Computed values

We ran r2SCAN meta-GGA on the Mo_Cu-O_i pair in cubic Cu (copper) [Fm-3m] (108-site supercell, pair separation 1.90 Å, 3 common host neighbors, O coordinated by 3 Cu) and found that its shortest O-Cu distance is 1.87 Å.